Compound; Case; Method; Remark; Result
α-cristobalite SiO2(101) with 4.9 single silanols per nm²; "etch step (*O)3GeF + H2O(g) → (*O)2GeF(OH) + *OH (H2O breaking the Ge-O back bond; Ge in place of the reacting Si atom), 1.63 nm² cell"; r2SCAN+rVV10; charges from the smooth valence density; "sum of the Bader charges of the atoms from the gas phase at the TS 0.07 e; total Bader charge of the gas-derived atoms in the adsorbed product state 0.09 e"
β-Si₃N₄(0001) with surface group densities of 6.0 nm⁻² for OH and 6.0 nm⁻² for NH; etch step (*N)2(*NH)Si(OH) + HF(g) → (*N)2SiF(OH)···*NH2 (HF adding across the Si-N back bond (to *NH)), 1.50 nm² cell; r2SCAN+rVV10; "the surface is metastable, as it has a lower form; charges from the smooth valence density"; total Bader charge of the gas-derived atoms in the adsorbed product state -0.34 e